DFT (PBEsol) run on rhombohedral ZnTiF6(11-20) slab [R-3], film thickness 13.3 Å finished: IP = 8.68 eV
r2SCAN+SOC run on Sn2PtS4Se2, 2D form (remark: doubtful) finished: IP = 6.26 eV